Simulation summary

formula & system & method & remark & result \\
\hline
amorphous In-Zn oxide (In:Zn = 1:3) & O atom (bonded to 1 In and 3 Zn; 2.81 Å from the defect) at an O vacancy holding one H (charge -1; as H on metal; the missing O was bonded to 2 In and 2 Zn; nearest metals Zn at 1.9 Å, In at 1.9 Å, Zn at 2.1 Å, In at 2.4 Å and Zn at 2.7 Å) & HSE06 on r2SCAN geometries & such values missed their lab check; a learned potential made the glass; it may ionize in a larger cell; metals trap two of the electrons, and in HSE06 such forms are almost never as stable as charge +1 & ¹⁷O quadrupole coupling constant (C_Q) 3.04 MHz \\
a-InGaZnO (In:Ga:Zn = 4:1:1) & O atom (bonded to 3 In; 1.89 Å from the defect) at interstitial H (charge +1; as a hydroxyl; nearest metals In at 2.5 Å, Zn at 2.5 Å, In at 2.6 Å, In at 2.8 Å and In at 3.0 Å) & r²SCAN & such values missed their lab check; a learned potential made the glass & ¹⁷O quadrupole coupling constant (C_Q) 3.19 MHz; asymmetry parameter η of the electric field gradient tensor 0.47 \\
a-InGaZnO (In:Ga:Zn = 1:3:2) & O atom (bonded to 3 Ga; 3.51 Å from the defect) at an O vacancy (charge +2; the missing O was bonded to 1 In, 2 Ga and 1 Zn; nearest metals In at 2.0 Å, Ga at 2.3 Å, Zn at 2.4 Å, Ga at 2.4 Å and In at 2.7 Å) & LAK on r2SCAN geometries & such values missed their lab check; a learned potential made the glass; includes a lasting rearrangement of the glass & ¹⁷O quadrupole coupling constant (C_Q) 4.78 MHz \\
InGaZnO₄ (amorphous) & O atom (bonded to 1 In, 2 Ga and 1 Zn; 3.11 Å from the defect) at an O vacancy holding one H (charge -1; as H on metal; the missing O was bonded to 1 In and 2 Ga; nearest metals Ga at 1.7 Å, Ga at 1.8 Å, In at 2.4 Å, Zn at 2.8 Å and Zn at 3.2 Å) & r²SCAN & such values missed their lab check; a learned potential made the glass; metals trap two of the electrons, and in HSE06 such forms are almost never as stable as charge +1 & ¹⁷O quadrupole coupling constant (C_Q) 3.64 MHz; asymmetry parameter η of the electric field gradient tensor 0.86 \\
a-InGaZnO (In:Ga:Zn = 2:1:2) & O atom (bonded to 1 In, 1 Ga and 1 Zn; 2.91 Å from the defect) at interstitial H (charge -1; as H on metal; nearest metals Ga at 1.7 Å, In at 1.8 Å, Zn at 3.0 Å, In at 3.0 Å and Zn at 3.1 Å) & HSE06 on r2SCAN geometries & such values missed their lab check; a learned potential made the glass; usually not the lowest form at this charge; includes a lasting rearrangement of the glass & ¹⁷O quadrupole coupling constant (C_Q) 5.88 MHz \\
a-InGaZnO (In:Ga:Zn = 1:1:4) & O atom (bonded to 1 In and 3 Zn; 2.67 Å from the defect) (the higher in coupling of 2 such) at an O vacancy with one H 4.2 Å away (charge -1; as H on metal; the missing O was bonded to 4 Zn; the metals nearest to the vacant site are Zn at 1.5 Å, Zn at 1.7 Å, In at 2.1 Å, Zn at 2.7 Å and Zn at 3.3 Å) & LAK on r2SCAN geometries & such values missed their lab check; a learned potential made the glass; it may ionize in a larger cell; metals trap two of the electrons, and in HSE06 such forms are almost never as stable as charge +1 & ¹⁷O quadrupole coupling constant (C_Q) 2.64 MHz \\
a-InZnO (In:Zn = 2:1) & O atom (bonded to 2 In and 2 Zn at 2.00 to 2.25 Å), non-defective cell, melt-quench realization 5 & r²SCAN & such values missed their lab check; a learned potential made the glass & ¹⁷O quadrupole coupling constant (C_Q) 1.91 MHz; asymmetry parameter η of the electric field gradient tensor 0.85 \\
a-InGaZnO (In:Ga:Zn = 1:4:1) & O atom (bonded to 1 Ga and 2 Zn at 1.84 to 2.02 Å), non-defective cell, melt-quench realization 3 & HSE06 on r2SCAN geometries & such values missed their lab check; a learned potential made the glass & ¹⁷O quadrupole coupling constant (C_Q) 3.51 MHz \\
a-GaZnO (Ga:Zn = 1:5) & O atom (bonded to 4 Zn; 3.09 Å from the defect) at an O vacancy (charge 0; the missing O was bonded to 4 Zn; nearest metals Zn at 1.6 Å, Zn at 1.7 Å, Zn at 1.7 Å, Zn at 2.0 Å and Zn at 3.1 Å) & LAK on r2SCAN geometries & such values missed their lab check; a learned potential made the glass & ¹⁷O quadrupole coupling constant (C_Q) 1.53 MHz \\
a-InZnO (In:Zn = 1:2) & O atom (bonded to 1 In and 3 Zn; 3.79 Å from the defect) at interstitial H (charge -1; as a hydroxyl; nearest metals Zn at 2.3 Å, Zn at 2.5 Å, In at 2.6 Å, In at 2.6 Å and In at 2.8 Å) & LAK on r2SCAN geometries & such values missed their lab check; a learned potential made the glass; it may ionize in a larger cell; metals trap two of the electrons, and in HSE06 such forms are almost never as stable as charge +1; includes a lasting rearrangement of the glass & ¹⁷O quadrupole coupling constant (C_Q) -1.25 MHz \\
a-InGaO (In:Ga = 3:1) & O atom (bonded to 1 In and 2 Ga; 3.87 Å from the defect) at an O vacancy with one H 3.6 Å away (charge -1; as H on metal; the missing O was bonded to 3 In and 1 Ga; the metals nearest to the vacant site are Ga at 1.3 Å, In at 1.7 Å, In at 2.6 Å, In at 2.6 Å and In at 3.7 Å) & LAK on r2SCAN geometries & such values missed their lab check; a learned potential made the glass; metals trap two of the electrons, and in HSE06 such forms are almost never as stable as charge +1 & ¹⁷O quadrupole coupling constant (C_Q) 5.41 MHz \\
a-InGaZnO (In:Ga:Zn = 3:2:1) & O atom (bonded to 3 In and 1 Zn; 3.53 Å from the defect) at an O vacancy (charge +2; the missing O was bonded to 1 In, 1 Ga and 2 Zn; nearest metals Ga at 2.3 Å, Zn at 2.3 Å, Zn at 2.5 Å, In at 2.6 Å and Zn at 3.1 Å) & LAK on r2SCAN geometries & such values missed their lab check; a learned potential made the glass & ¹⁷O quadrupole coupling constant (C_Q) -3.06 MHz \\
a-InGaZnO (In:Ga:Zn = 3:1:1) & O atom (bonded to 2 In and 2 Zn at 2.12 to 2.14 Å), non-defective cell, melt-quench realization 8 & HSE06 on r2SCAN geometries & such values missed their lab check; a learned potential made the glass & ¹⁷O quadrupole coupling constant (C_Q) 2.71 MHz \\
amorphous Ga-Zn oxide (Ga:Zn = 1:1) & O atom (bonded to 1 Ga and 2 Zn at 1.85 to 1.92 Å), defect-free, quenched sample 6 & HSE06 on r2SCAN geometries & such values missed their lab check; a learned potential made the glass & ¹⁷O quadrupole coupling constant (C_Q) 5.46 MHz \\
amorphous In-Zn oxide (In:Zn = 1:5) & O atom (bonded to 4 Zn; 3.71 Å from the defect) at interstitial H (charge -1; as a hydroxyl; nearest metals Zn at 2.3 Å, Zn at 2.3 Å, Zn at 2.5 Å, Zn at 2.5 Å and In at 2.6 Å) & HSE06 on r2SCAN geometries & such values missed their lab check; a learned potential made the glass; it may ionize in a larger cell; metals trap two of the electrons, and in HSE06 such forms are almost never as stable as charge +1 & ¹⁷O quadrupole coupling constant (C_Q) 1.74 MHz \\
a-InGaO (In:Ga = 2:1) & O atom (bonded to 4 In; 3.20 Å from the defect) at interstitial H (charge +1; as a hydroxyl; nearest metals Ga at 2.6 Å, In at 2.7 Å, In at 2.8 Å, In at 2.8 Å and Ga at 3.1 Å) & HSE06 on r2SCAN geometries & such values missed their lab check; a learned potential made the glass; the sign means little, as η is near 1 & ¹⁷O quadrupole coupling constant (C_Q) 2.57 MHz \\